Calculated properties

crystal & case & method & result \\
\hline
the gas-phase protolysis B(CH3)2(OCH3) + CH3OH → B(CH3)(OCH3)2 + CH4 & - & ωB97X-D3(BJ) & B-O distance (new bond, first product) 1.37 Å; MBO of the newly formed B–O bond in product 1 1.34; Hirshfeld charge q(B) in the first product 0.26 e; newly formed H–C bond distance in product 2 1.10 Å; Mayer bond index for the H-C bond formed in the second product 1.00 \\
second transition state in the aqueous cleavage of the B-O bond of BF2-OSi(OH)3 (a cluster model of borosilicate glass) by two HF & 3 further explicit waters, etchant at 1 mol/L, its parts already together, associative path; at this point: 2 H transfers & B3LYP-D4/C-PCM & length of the B–O bond to the leaving group 1.504 Å; magnitude of the unstable-mode frequency 230 cm-1 \\
gas-phase reaction BBr(OCH3)2 + CH3OH → B(OCH3)3 + HBr & - & ωB97X-D3(BJ) & B-O distance (new bond, first product) 1.37 Å; MBO of the newly formed B–O bond in product 1 1.31; Hirshfeld charge q(B) in the first product 0.30 e; newly formed H–Br bond distance in product 2 1.42 Å; Mayer bond index for the H-Br bond formed in the second product 0.99 \\